Crystal  Symmetry  Case  Method  Remark  Result
clean Cu(111) surface  -  C atom (bonded to 3 H and O; one of 4 alike) of intact adsorbed Ti(OMe)4, coverage 1.14 × 10¹⁴ cm⁻²  r²SCAN ΔSCF on r²SCAN+rVV10 geometries  its lab check passed, but had no case like this; the hole is probably overscreened in this small cell; a charge-transfer final state, so the main line may lie higher  C 1s core-level binding energy (CLBE, Fermi-level reference, aligned to one measured peak) 286.91 eV
non-crystalline SiO2 having 1.4 free OH groups per nm² of surface  -  one impact of a neutral 25 eV Ne atom, perpendicular impact on a slab at 0 K, lateral offsets of 0.34 Å from O lying 0.6 Å below the uppermost host atom and 1.46 Å from Si lying 1.2 Å below it, depth negative above that atom  r²SCAN molecular dynamics  one trajectory, not a mean; a learned potential made the glass  depth of the impinging particle after 0.8 fs of simulation time -2.17 angstrom; depth of the impinging particle after 5.1 fs of simulation time -1.53 angstrom; depth of the impinging particle after 9.4 fs of simulation time -0.88 angstrom; depth of the impinging particle after 13.6 fs of simulation time -0.41 angstrom; depth of the impinging particle after 16.9 fs of simulation time -0.24 angstrom; depth of the impinging particle after 29.6 fs of simulation time -0.04 angstrom
gaseous SiMe(OEt)2  -  name: diethoxo(methyl)silicon  G0W0@ωB97X-D3(BJ)//ωB97X-D3(BJ)  not checked against measurements  binding energy of occupied level 1, counted from the highest, with levels of like energy grouped 7.6 eV; binding energy of occupied level 2, counted from the highest, with levels of like energy grouped 10.5 eV; binding energy of occupied level 3, counted from the highest, with levels of like energy grouped 11.1 eV; binding energy of occupied level 4, counted from the highest, with levels of like energy grouped 11.2 eV; binding energy of occupied level 5, counted from the highest, with levels of like energy grouped 11.4 eV; binding energy of occupied level 6, counted from the highest, with levels of like energy grouped 11.5 eV
monoclinic ZrO2  P21/c  Sc on Zr's site, charge +1, spin 1, about C1 symmetry, nucleus: O with 1 Sc at 2.16 Å and 2 Zr at 2.19 to 2.26 Å, with the most spin  DD-PBE0 on HSE06 geometries  a lower, rearranged state exists  ¹⁷O Fermi contact term -20.2 MHz; axial component of the ¹⁷O hyperfine tensor, (A∥ − A_iso)/2 -60.2 MHz; C_Q(¹⁷O) -14.4 MHz; net unpaired spin inside the atomic Voronoi polyhedron 0.814 electrons
tetragonal (P42/nmc) Hf0.5Zr0.5O2 with Ti on 12.5% of the cation sites  -  clamped to the polar phase's (111) plane at -2% biaxial strain, in its own lowest orientation, one quasi-random Hf14Zr14Ti4O64 cell  DFT (r2SCAN)  not checked against measurements; the tetragonal cell is distorted, and is tetragonal only on average  one third of the trace of the optical dielectric tensor 5.01
hexagonal Re  P63/mmc, No. 194  substitutional Bi solute on the Re site at the (0001) deformation fault (I2)  DFT (r2SCAN)  not checked against measurements; the reference site may not be converged  segregation energy at the site closest to the fault plane (negative = bound) -0.139 eV
Ga-doped InAs (F-43m, 2.8×10²⁰ cm⁻³, 1.56% of In sites substituted)  -  ordered array of neutral impurities with -43m local symmetry, at the pure host's r2SCAN+rVV10 lattice parameters  DFT (r2SCAN)  not checked against measurements  ⟨d_NN⟩ around Ga 2.492 angstrom; Ga off-centering distance 0.00 angstrom; average nearest-neighbor distance of the replaced atom in the undoped crystal 2.634 angstrom
gaseous CoClBr  -  name: bromochlorocobalt  binary-encounter-Bethe (BEB) theory on G0W0 levels//ωB97X-D3(BJ)  not checked against measurements  12 eV total electron ionisation (EI) cross-section 0.196 Å²; 15 eV total electron ionisation (EI) cross-section 1.75 Å²; 20 eV total electron ionisation (EI) cross-section 4.22 Å²; 30 eV total electron ionisation (EI) cross-section 7.39 Å²; 50 eV total electron ionisation (EI) cross-section 9.91 Å²; 70 eV total electron ionisation (EI) cross-section 10.4 Å²
beta-Si3N4  -  P replacing N, Wyckoff 6h N site, charge state -2, off-centre P, phonon–carrier scattering neglected, n_d = 1×10²⁰ cm⁻³  r²SCAN + T-matrix and Boltzmann transport  this method missed its lab check on dopants that give free carriers; the defect's scattering is probably a little low; this method makes the pure crystal's conductivity far too high  average inverse relaxation time for phonon-defect scattering at 2 THz 0.81 ns⁻¹; average inverse relaxation time for phonon-defect scattering at 3 THz 11 ns⁻¹; average inverse relaxation time for phonon-defect scattering at 4 THz 62 ns⁻¹; average inverse relaxation time for phonon-defect scattering at 6 THz 200 ns⁻¹; average inverse relaxation time for phonon-defect scattering at 8 THz 210 ns⁻¹; average inverse relaxation time for phonon-defect scattering at 12 THz 200 ns⁻¹
GaAs  -  S replacing As complexed with Sn replacing Ga, charge 0, C3v symmetry, local vibrational mode: the only one, 2-fold degenerate  DFT (r2SCAN)  the structure may be metastable in r2SCAN  KE(defect S)/KE(mode) 0.71; fraction of the mode's kinetic energy on a Ga atom 2.36 Å from the defect's S atom (largest fraction among 3 such atoms) 0.07; squared amplitude of the normalized mass-weighted eigenvector on a Ga atom 2.36 Å from the defect S, 2nd largest of 3 such values 0.07; mode KE fraction on one Ga at 2.36 Å from defect S (3rd highest of 3 values) 0.07
p(2×2) asymmetric-dimer reconstruction of clean Si(100)  -  C atom (bonded to 3 H and N; one of 4 alike) of intact adsorbed Hf(NEtMe)4, coverage 0.42 × 10¹⁴ cm⁻²  PBEsol ΔSCF on r²SCAN+rVV10 geometries  not checked against measurements  C 1s binding-energy shift relative to gas-phase Hf(NEtMe)4 (C bonded to 3 H and N), averaged over 4 atoms of this kind 0.08 eV
short-circuited TiN(111)/Al0.67Sc0.33N(0001)/TiN(111) capacitor with a wurtzite film and Ti-terminated electrodes  -  8 cation planes thick, ordered alloy with zigzag chains of the rarer cation, rock-salt TiN strained to fit the film, abrupt single-domain model, with 1/3 H added for each outermost cation at its top interface, polarized toward the top interface, at the interface that the polarization points away from  r²SCAN+rVV10  not checked against measurements; the electrode is strained by up to 5.6%  areal density of Sc(film)–Ti(electrode) contacts 14.5 per nm²; minimum distance between Sc in the film and Ti in the electrode 2.69 angstrom; average contact length d_avg from scandium in the film to titanium in the electrode 3.18 angstrom